Computed values

compound, space group, case, theory, remark, result
NbNi3, -, "(0001)-oriented film, ~13 Å thick, outermost Nb replaced by Ta", HISS, -, calculated band gap 0.00 eV
HfTaNbC3, P3m1, "Si_C center (site 5 of 6), 1 in every 24 substituted", OFR2, -, density of states within about 0.4 eV of the Fermi level 0.346 states/eV per atom
Ca4ZnAl, P4/mmm, -, PBEsol, -, elastic constant C33 33.37 GPa; elastic constant C44 22.04 GPa; Poisson's ratio (Hill average) 0.240; longitudinal speed of sound in a polycrystal 4.582 km/s; transverse speed of sound in a polycrystal 2.678 km/s; elastic Debye temperature 286.4 K
Sc2Se3 (scandium(III) selenide), P21/m, "(100) surface, 13.0 Å thick layer", LDA, -, ionization energy 6.69 eV
Ca3BPO3, P63/mmc, "Ni substituting for B, 1 in 6", r²SCAN, -, substitution energy 6.73 eV
ζ′-Au5Sn, -, "Be_Sn center, 1 in every 4 substituted", PBEsol, doubtful: a label or description may not fit the structure that was computed, mean distance from the doped site to its 12 nearest neighbours 2.852 Å
LaPtPdIn, P63mc, "(10-10) surface, 8.0 Å film", PBEsol, -, calculated band gap 0.00 eV
LaSc5Zn4, -, "(101)-oriented film, thickness: approx. 10 Å, indexing: ordered cell, substitution: Hf for outermost Sc", rev-vdW-DF2, -, work function 3.84 eV
Fe2Al3, I4/mmm, -, LDA, -, density of states within about 0.2 eV of the Fermi level 0.951 states/eV per atom; largest spin moment on one atom 0.043 μB
TiNb2Sb, P42/mmc, "Ti_Nb× center, supercell size: 32 atoms, reference: pure elements", PET-OMat-S (machine-learned potential), -, formation energy -0.23 eV
ZnSiO3 (zinc metasilicate), Pnc2, "(010) surface, 7.2 Å thick layer", GW (G0W0@PBEsol), -, calculated smallest direct gap 5.471 eV
(11-20) NbMoRuC surface, P-6m2, 6.0 Å thick layer, PET-MAD-S 1.6 (machine-learned potential), -, surface energy 2.78 J/m²
Ti3In2, R-3m, "(0001) surface, 9.8 Å film", PBEsol, -, magnetic moment 0.02 μB per atom
Pd3RhNi4As2P2, I4mm, -, r²SCAN, -, density of states within about 0.4 eV of the Fermi level 0.557 states/eV per atom; shear modulus (Hill average) 21.38 GPa; Young's modulus (Hill average) 61.65 GPa; highest zone-centre vibration of the computed cell 408.7 cm⁻¹; energy of mixing from Rh2Ni2AsP and Pd2Ni2AsP in the P4mm structure 9.577 meV/atom; Poisson's ratio (Hill average) 0.442
Ga7Te10, R32, "Au_Ga center (site 1 of 3), 1 in every 14 substituted", PBEsol, doubtful, net spin moment of the cell 0.154 μB; largest spin moment on one atom 0.014 μB
(001) B20 manganese monosilicide surface, P213, 8.9 Å thick layer, PBEsol, -, mean distance to the nearest neighbour 2.311 Å; distance between the film's outermost nuclei 7.537 Å; shortest distance between two atoms 2.273 Å